{"formula": "decomposition of adsorbed CH₂NH to adsorbed CH₂ and adsorbed NH on the Ru(10-15) surface", "xc": "RPBE//rev-vdW-DF2", "activation energy (Ea) relative to the adsorbed reactant state [eV]": 1.47, "transition-state energy referenced to the vapour-phase reactant [eV]": -0.17}